Simulation summary

formula, symmetry, theory, result
Hf2Al3Ge2 (hafnium aluminum germanide), No. 12, DFT-r2SCAN, states at Fermi level with spin-orbit coupling 0.38 per eV per atom
Y4SnGeC, Cmcm, DFT-r2SCAN, states at Fermi level with spin-orbit coupling 0.07 per eV per atom
LiBaPt2Sn2, P-3m1, DFT-r2SCAN, states at Fermi level with spin-orbit coupling 0.52 per eV per atom
TaV2Sn intermetallic, No. 123, DFT-r2SCAN, states at Fermi level with spin-orbit coupling 0.77 per eV per atom
La2NiIr3As4 (lanthanum nickel iridium arsenide), No. 115, DFT-r2SCAN, states at Fermi level with spin-orbit coupling 0.53 per eV per atom
Mg2PtCu intermetallic, No. 123, DFT-r2SCAN, states at Fermi level with spin-orbit coupling 0.34 per eV per atom; cohesive energy with spin-orbit coupling 3.59 eV/atom
Pt2Al intermetallic, No. 62, DFT-r2SCAN, states at Fermi level with spin-orbit coupling 0.38 per eV per atom; cohesive energy with spin-orbit coupling 5.49 eV/atom
Ca2Rh3Sn5 intermetallic, No. 36, DFT-r2SCAN, states at Fermi level with spin-orbit coupling 0.54 per eV per atom